Simulation summary

ordered Hf$_{0.4}$Zr$_{0.6}$N (R-3m, #166) by PET-OMAD-S (machine-learned potential) -> bulk modulus 253 GPa
BaCu3Ga4 (P4/mmm) by PET-OMat-S (machine-learned potential) -> bulk modulus 56 GPa
CoPt2Ni3Si6 (P4mm) by PBEsol -> bulk modulus 198 GPa
Sr$_{4}$Bi$_{2}$O (I4/mmm, #139) by SevenNet-0 (machine-learned potential) -> bulk modulus 35 GPa